[r2SCAN] Ag(HF2)F2 in C2/m: net magnetization = 0.00 μB/atom
[r2SCAN] TcI3 in Pmmn: net magnetization = 0.00 μB/atom